Compound	Space group	Case	Functional	Result
Al3As5O12	R3	N on O's site	r²SCAN, against HSE06's band edges	donor ionization energy 4.04 eV; acceptor ionization energy ΔEA from the valence band edge 0.96 eV; depth of the deepest energy level introduced by nitrogen 0.96 eV
trigonal B4AsP3	P3m1	H_i	r²SCAN+rVV10, against HSE06's band edges	donor ionization energy 1.05 eV; acceptor ionization energy ΔEA from the valence band edge 0.44 eV; ionisation energy of the defect's deepest level with respect to the closer band edge 0.44 eV; H⁺ interstitial formation energy at the valence band edge 2.79 eV
calcium ferrite-type Al2CaO4	-	H_i	r²SCAN, against HSE06's band edges	donor ionization energy 1.70 eV; acceptor ionization energy ΔEA from the valence band edge 5.05 eV; ionisation energy of the defect's deepest level with respect to the closer band edge 1.70 eV; E_f(H_i⁺) at the VBM referenced to H2(g) -1.48 eV
tetragonal AlAgLi2As2	I-42d	H_i	r²SCAN+rVV10, against HSE06's band edges	donor ionization energy 0.83 eV; acceptor ionization energy ΔEA from the valence band edge 0.84 eV; ionisation energy of the defect's deepest level with respect to the closer band edge 0.83 eV; H⁺ interstitial formation energy at the valence band edge 1.17 eV
Cd3SiO4F2	Pnma	Br on F's site	r²SCAN, against HSE06's band edges	donor ionization energy 2.89 eV; ionisation energy of the defect's deepest level with respect to the closer band edge 0.81 eV
rutile-type SiO2	-	Li_i	r²SCAN, against HSE06's band edges	donor ionization energy 1.41 eV; ionisation energy of the defect's deepest level with respect to the closer band edge 1.41 eV
orthorhombic Al2BiYO6	Pmc21	Na_i	r²SCAN, against HSE06's band edges	donor ionization energy 1.15 eV; ionisation energy of the defect's deepest level with respect to the closer band edge 1.15 eV
KAgMgSnO4	P21/c	Pd on Ag's site	r²SCAN+rVV10, against HSE06's band edges	donor ionization energy 1.94 eV; acceptor ionization energy ΔEA from the valence band edge 2.02 eV; ionisation energy of the defect's deepest level with respect to the closer band edge 0.92 eV; E_peak of the acceptor emission 1.65 eV; defect capture barrier Eb (classical) 2.27 eV
monoclinic TiLa4O4Se4	C2/m	H_i	r²SCAN, against HSE06's band edges	donor ionization energy 0.23 eV; ionisation energy of the defect's deepest level with respect to the closer band edge 0.23 eV; acceptor ionization energy ΔEA from the valence band edge 1.25 eV; H⁺ interstitial formation energy at the valence band edge -0.02 eV
monoclinic Ga3ScO6	Cm	H_i	r²SCAN, against HSE06's band edges	donor ionization energy 0.43 eV; acceptor ionization energy ΔEA from the valence band edge 4.17 eV; ionisation energy of the defect's deepest level with respect to the closer band edge 0.43 eV; E_f(H_i⁺) at the VBM referenced to H2(g) -2.13 eV
orthorhombic Al3GaSbAs3	Pmm2	H_i	r²SCAN, against HSE06's band edges	donor ionization energy 0.98 eV; acceptor ionization energy ΔEA from the valence band edge 0.38 eV; ionisation energy of the defect's deepest level with respect to the closer band edge 0.38 eV; H⁺ interstitial formation energy at the valence band edge 1.45 eV
orthorhombic perovskite GaLaO3	-	Na_i	r²SCAN, against HSE06's band edges	donor ionization energy 0.50 eV; ionisation energy of the defect's deepest level with respect to the closer band edge 0.50 eV
rhombohedral Be2MgS3	R3m	P_S	r²SCAN, against HSE06's band edges	donor ionization energy 2.37 eV; ionisation energy of the defect's deepest level with respect to the closer band edge 1.63 eV; acceptor ionization energy ΔEA from the valence band edge 1.93 eV; defect capture barrier Eb (classical) 0.62 eV; E_peak of the acceptor emission 1.28 eV
hexagonal Al4AsP3	P63mc	Si_P	r²SCAN+rVV10, against HSE06's band edges	donor ionization energy 2.28 eV; acceptor ionization energy ΔEA from the valence band edge 0.66 eV; ionisation energy of the defect's deepest level with respect to the closer band edge 0.66 eV; E_peak of the acceptor emission 1.59 eV; defect capture barrier Eb (classical) 3.18 eV
monoclinic NbTiYO6	P21/c	Cl_i	r²SCAN, against HSE06's band edges	donor ionization energy 2.55 eV; acceptor ionization energy ΔEA from the valence band edge 2.40 eV; ionisation energy of the defect's deepest level with respect to the closer band edge 2.40 eV
AlAsO4	P2/c	Zr on Al's site	r²SCAN+rVV10, against HSE06's band edges	donor ionization energy 0.96 eV; ionisation energy of the defect's deepest level with respect to the closer band edge 0.96 eV